Calculated properties

Formula, Space group, Case, Theory, Largest atomic spin magnetic moment [Bohr magnetons]
RbK2OsO4, I-4m2, "(100) surface, 15.8 Å film", HSE06, 0.421